low-density non-crystalline InGaZnO4 (mass density 5.53 g/cm³), Zn atom (bonded to 4 O; 3.64 Å from the defect) at an O vacancy (charge 0; the missing O was bonded to 3 In; nearest metals In at 1.8 Å, In at 2.3 Å, In at 2.3 Å, Ga at 3.6 Å and Zn at 3.6 Å)
functional: DFT-r2SCAN
remark: not checked against measurements; a learned potential made the glass; with the core hole its sign may differ
initial-state Zn 1s binding-energy shift (relative to its element's mean in the defect-free film): 0.24 eV
initial-state Zn 1s binding-energy shift (relative to the same atom without the defect): 0.01 eV